DFT results

formula & space group & case & functional & remark & substitution energy E$_{sub}$ [eV] \\
\hline
Hf2Te3 & R-3 & Br substituting for Te, 1 in 18 & HSE06 & doubtful: it includes the strain energy of another functional's geometry & 0.44 \\